At the rev-vdW-DF2 level, Y$_2$Sc$_4$In$_2$PN (I4/mmm) (remark: doubtful: the cell and its end members may not have kept one structure) shows an excess enthalpy over a mechanical mixture of P4/mmm YSc$_2$InN and P4/mmm YSc$_2$InP of -9.360 meV/atom.